Simulation summary

When the gas-phase dissociative electron attachment e⁻ + V(NtBu)H3 → VH3 + NtBu⁻ is calculated with r2SCAN-D4//ωB97X-D3(BJ) (remark: not checked against measurements; the double hybrid and the other functionals disagree), the thermodynamic threshold (T = 0 K) is 4.17 eV.
We ran r2SCAN-D4//ωB97X-D3(BJ) on the gas-phase dissociative ionization e⁻ + PH(NEt2)2 → P(NEt2)2⁺ + H + 2 e⁻ (remark: not checked against measurements) and found that its thermodynamic threshold (T = 0 K) is 8.32 eV.
When the gas-phase dissociative ionization e⁻ + ScCl3(NMe3) → ScCl2(NMe3)⁺ + Cl + 2 e⁻ is calculated with PBE0-D3(BJ)//ωB97X-D3(BJ) (remark: not checked against measurements), the thermodynamic threshold (T = 0 K) is 11.18 eV.
We ran CCSD(T)//ωB97X-D3(BJ) on the gas-phase ion-pair formation e⁻ + SiMe2F(NHSiMe3) → SiMe2F⁻ + NHSiMe3⁺ (rearranged) + e⁻ (remark: not checked against measurements) and found that its thermodynamic threshold (T = 0 K) is 9.71 eV.
When the gas-phase dissociative ionization e⁻ + Se(NH2)(OtBu) → Se(OtBu) + NH2⁺ + 2 e⁻ is calculated with PBE0-D3(BJ)//ωB97X-D3(BJ) (remark: not checked against measurements), the thermodynamic threshold (T = 0 K) is 13.61 eV.
When the gas-phase dissociative electron attachment e⁻ + Ge(dmae)2 → Ge(dmae) + dmae⁻ (dmae: 2-dimethylaminoethoxo) is calculated with r2SCAN-D4//ωB97X-D3(BJ) (remark: not checked against measurements), the thermodynamic threshold (T = 0 K) is 2.23 eV.
When the gas-phase ion-pair formation e⁻ + PMe2(NEtMe) → PMe2⁻ + NEtMe⁺ (rearranged) + e⁻ is calculated with r2SCAN-D4//ωB97X-D3(BJ) (remark: not checked against measurements), the thermodynamic threshold (T = 0 K) is 7.50 eV.
When the gas-phase dissociative electron attachment e⁻ + CrCp(OH) → CrCp⁻ + OH is calculated with ωB97M-V//ωB97X-D3(BJ) (remark: not checked against measurements), the thermodynamic threshold (T = 0 K) is 3.64 eV.
We ran B2GP-PLYP-D3(BJ)//ωB97X-D3(BJ) on the gas-phase dissociative ionization e⁻ + Ti(OMe)4(AsH3) → Ti(OMe)3(AsH3)⁺ + OCH3 + 2 e⁻ (remark: not checked against measurements) and found that its thermodynamic threshold (T = 0 K) is 9.14 eV.
When the gas-phase dissociative ionization e⁻ + La(tBu)Cl2 → La(tBu)Cl⁺ (rearranged) + Cl + 2 e⁻ is calculated with CCSD(T)//ωB97X-D3(BJ) (remark: not checked against measurements), the thermodynamic threshold (T = 0 K) is 10.43 eV.
We ran CCSD(T)//ωB97X-D3(BJ) on the gas-phase dissociative electron attachment e⁻ + FeCpH(CO) → FeCp(CO) + H⁻ (remark: not checked against measurements; some of this molecule's thresholds have a large triples correction) and found that its thermodynamic threshold (T = 0 K) is 1.65 eV.
When the gas-phase dissociative ionization e⁻ + MnCp(CO)2(PH3) → MnCp(CO)(PH3)⁺ + CO + 2 e⁻ is calculated with PBE0-D3(BJ)//ωB97X-D3(BJ) (remark: not checked against measurements; a ground state's spin is unsure), the thermodynamic threshold (T = 0 K) is 7.87 eV.
We ran r2SCAN-D4//ωB97X-D3(BJ) on the gas-phase dissociative electron attachment e⁻ + TaF5(NCMe) → TaF4(NCMe)⁻ (rearranged) + F (NCMe: acetonitrile) (remark: not checked against measurements) and found that its thermodynamic threshold (T = 0 K) is 3.36 eV.
When the gas-phase ion-pair formation e⁻ + MoCp(NO) → MoCp⁺ + NO⁻ + e⁻ is calculated with CCSD(T)//ωB97X-D3(BJ) (remark: not checked against measurements; some of this molecule's thresholds have a large triples correction; a ground state's spin is unsure), the thermodynamic threshold (T = 0 K) is 9.33 eV.
We ran CCSD(T)//ωB97X-D3(BJ) on the gas-phase dissociative ionization e⁻ + GaF3(SMe2) → GaF3 + Me2S⁺ + 2 e⁻ (remark: not checked against measurements) and found that its thermodynamic threshold (T = 0 K) is 9.97 eV.
We ran ωB97M-V//ωB97X-D3(BJ) on the gas-phase dissociative ionization e⁻ + MnCp(CO)(CNMe) → Mn(CO)(CNMe) + Cp⁺ + 2 e⁻ (CNMe: methyl isocyanide) (remark: not checked against measurements; far from the other functionals; a ground state's spin is unsure) and found that its thermodynamic threshold (T = 0 K) is 12.06 eV.